DFT results

According to LAK on r²SCAN geometries, an O atom (bonded to 2 In and 3 Zn; to 2 In and 1 Zn without the defect; 3.03 Å from the defect) at an O vacancy holding one H (charge +1; as H on metal; the missing O was bonded to 1 In and 3 Zn; nearest metals Zn at 2.1 Å, Zn at 2.2 Å, Zn at 2.4 Å, In at 2.4 Å and Zn at 3.1 Å) in amorphous ternary oxide containing indium and zinc in a mole ratio of 1 to 5 (remark: such values missed their lab check; a learned potential made the glass) has an electric quadrupole coupling constant C_Q of the O-17 nucleus of 3.76 MHz.
According to harmonic transition-state theory on rev-vdW-DF2, the reaction SiHCl3* → SiHCl2* + Cl* on Si-terminated NbSi2(10-12) precovered with 16.9 Nb per nm² (1.53 nm² cell) (remark: this method missed its lab check on clean surfaces' barriers; the surface itself rearranges; the layer rearranges into a lower form than its reference; an adsorbed state may be short-lived; it may split as it lands; counts from the reactant's rearranged layer; the layer is metastable; the path may rise further; only an estimate, as no saddle converged; may be too fast, as any rise to the separated fragments isn't counted; a reactant or product has no intact minimum) has a log10(k_f/s⁻¹) at 200 °C of 9.5, a log10(k_f/s⁻¹) at 300 °C of 9.9 and a log10(k_f/s⁻¹) at 400 °C of 10.3.